First-principles data

| Compound | Space group | Method | Remark | Result |
|---|---|---|---|---|
| Nb₃GaC₂ | P6₃/mmc | r2SCAN+SOC | - | density of states within about 0.4 eV of the Fermi level 0.288 states/eV per atom |
| Fe₂Co₃Ni | P4mm | HSE | - | formation energy -0.13 eV/atom |
| copper aluminum selenide | P4₂/m | LDA | - | energy relative to the I-42d structure 177.1 meV/atom |
| CuAl₃P₂Te₂ | P4̄m2 | r²SCAN | - | volume 23.7 Å³/atom |
| Ag₂Au₂Al | C2/m | HSE | doubtful: the cell and its end members may not have kept one structure | energy of mixing from Au4Al and Ag4Al in the I4/m structure -45.36 meV/atom |
| Cs2Li2Cd2Te3Se | C2 | r²SCAN | - | static dielectric constant 10.1 |
| ScTiZn₄Al₂ | P4/mmm | r2SCAN+rVV10 | - | formation energy -0.20 eV/atom |
| Ti₃AuN | Pm3̄m | HISS | doubtful | volume 13.8 Å³/atom |
| InGa₃As₃P | Pm | PET-OMat-S (machine-learned potential) | without LO-TO splitting | highest zone-center phonon frequency 337 cm-1 |
| YFeB2O6 | R-3 | HISS | not the ground state | calculated band gap 4.84 eV |
| KInMo₂O₈ | P3̄m1 | rev-vdW-DF2+U | - | calculated band gap 4.39 eV |
| SnPb₃Ge₂Si₂ | C2 | PET-OMAD-S (machine-learned potential) | - | volume 29.5 Å³/atom |